- mullite-type Al4Bi2O9, small hole polaron: r²SCAN trapping energy 0.55 eV, level above valence band 1.73 eV, distortion energy 1.18 eV, hopping barrier 0.36 eV
- monoclinic Ga2SrO4 (P2_1/c, No. 14), small hole polaron: r²SCAN trapping energy 1.16 eV, level above valence band 2.64 eV, distortion energy 1.48 eV, hopping barrier 0.73 eV
- trigonal BiI3 (P-31m, No. 162), small hole polaron: r2SCAN+rVV10 trapping energy 0.34 eV, level above valence band 1.10 eV, distortion energy 0.76 eV
- α-BeI2, small hole polaron: r2SCAN+rVV10 trapping energy 0.20 eV, level above valence band 0.85 eV, distortion energy 0.65 eV